MgZnFe2Pd12 (I4/mmm)
functional: DFT (r2SCAN)
remark: doubtful: it includes the strain energy of another functional's geometry
ΔE_mix vs. P4/mmm MgFePd6 and P4/mmm ZnFePd6: 0.979 meV atom⁻¹